First-principles data

1. SiO₂(101) (α-cristobalite, 4.9 single silanols/nm²), band of the bend of OH bonded to Hf and Si (one mode per cell) at the reacting site before the step O-HfCl3* + H2 → O-HfHCl2* + HCl (earlier: HfCl4 binds at O-H and loses Cl as HCl), in-plane cell area of 1.6 nm²: DFT-PBEsol (remark: not checked against measurements; rough, from few k-points) IR intensity per cell summed over both in-plane directions 120 km/mol